the reaction Ta(NH3)Br2* → Ta(NH3)Br* + Br* on N-terminated ε-TaN(10-11)
functional: r2SCAN+rVV10//rev-vdW-DF2
remark: this method puts whole depositions too far uphill
ΔE_rxn (species adsorbed separately): -0.40 eV

loss of one H atom from adsorbed CF3CHO to the Rh(111) surface, leaving CF3CO* and H*
functional: RPBE//rev-vdW-DF2
remark: not checked against measurements
ΔE_rxn (species adsorbed separately): -0.43 eV

the reaction IrH(PF3)2* → IrH(PF3)* + PF3* on Si-terminated IrSi(011) (axes b < a < c)
functional: optB88-vdW//rev-vdW-DF2
remark: this method puts whole depositions too far uphill
ΔE_rxn (species adsorbed separately): 0.02 eV

scission of surface-bound Ti(CH3)(NH2)Cl3 into surface-bound Ti(NH2)Cl3 and CH3 on the N/Ti termination of TiN(100)
functional: optB88-vdW//rev-vdW-DF2
remark: this method puts whole depositions too far uphill
ΔE_rxn (species adsorbed separately): -0.47 eV